First-principles data

At the RPBE level, S* on clean Co(0001) (coverage of 1.19 nm⁻²) shows a shortest interfacial S-Co bond, adsorbate S to substrate Co of 2.21 Å.